Calculated properties

1. HfSnO4 (Cmmm), neutral O vacancy (V_O) (next to 2 Hf and 1 Sn), 24-atom host supercell, chemical potentials taken from the elemental phases: DFT (PBEsol) defect formation enthalpy ΔHf 4.83 eV
2. Sr2TiSnO6 (I4/m), neutral Ti-on-Sr antisite defect (Ti_Sr), 30-atom host supercell, chemical potentials taken from the elemental phases: DFT (PBEsol) (remark: doubtful: it includes the strain energy of another functional's geometry) defect formation enthalpy ΔHf 1.65 eV
3. beta-iron monoboride, neutral Fe vacancy (V_Fe), 32-atom simulation cell, Fe-rich chemical potentials: MACE-MPA-0 (machine-learned potential) defect formation enthalpy ΔHf 1.61 eV
4. Pt2Ge (P31m), neutral Ge vacancy (V_Ge) (site 1 of 2), 27-atom simulation cell, Pt-rich chemical potentials: PET-MAD-S 1.6 (machine-learned potential) defect formation enthalpy ΔHf 0.55 eV